4H-CSi, Si vacancy paired with Al at the Si position, Si_h–Si_k site pair, M(q = -2) = 3 μ_B, M(q = -3) = 2 μ_B by HSE06 + one-dimensional multiphonon theory (remark: the spin is unsure; the pair isn't bound at some charges; from an extrapolated curve; such values missed their lab check badly, and real capture can be far faster) => direct multiphonon capture cross-section at 300 K (electron capture at charge -2) 3.8e-20 cm², direct multiphonon capture cross-section at 150 K (electron capture at charge -2) 3.4e-21 cm², direct multiphonon capture cross-section at 450 K (electron capture at charge -2) 1.1e-19 cm², direct multiphonon capture coefficient at 300 K (electron capture at charge -2) 7.5e-13 cm³/s, activation energy of the capture cross-section near 300 K (electron capture at charge -2) 0.08 eV